First-principles data

Q: What does r²SCAN+rVV10 give for the ligand transfer F* + SiBr4 → Br* + SiFBr3, which hands Br to a top Hf atom (originally bonded to 6 F) on HfF₄(100) surface (A = 1.52 nm² per surface cell) (remark: not checked against measurements)?
A: The energy of the lowest-energy bound state located relative to the separated reactants is -0.92 eV.